First-principles data

Ge→Al substitution (Ge in place of Al) at the Σ3 (111)[1-10] symmetric tilt GB in CsCl-structure RuAl, one solute per 0.62 nm² of GB, occupying the Al site that is most compressed by r2SCAN meta-GGA (remark: not checked against measurements) => solute binding energy relative to a substitutional site in bulk RuAl, negative if bound -0.01 eV